Task: estimate the r²SCAN result for the Ti-Cl pair (Ti on Mo's site and Cl on Mo's site) in Mo (Im-3m) (108-site supercell, 4.15 Å apart, on lattice sites 4.46 Å apart, sharing 2 host neighbours).
Answer: shortest Cl-Mo distance 2.49 Å and displacement of Cl off the lattice site 0.43 Å